Simulation summary

Within Boltzmann equation in r2SCAN+U+rVV10, ScCrCl6 (space group P-31c) (remark: without scattering by spins) is found to have a smallest principal value of the r2SCAN+U+vdW lattice thermal conductivity tensor at 300 K of 0.87 W m⁻¹ K⁻¹, a lattice thermal conductivity anisotropy ratio κ_max/κ_min at 300 K (dispersion-corrected r2SCAN+U) of 5.48 and an average lattice thermal conductivity at 300 K (dispersion-corrected r2SCAN+U) of 3.45 W m⁻¹ K⁻¹.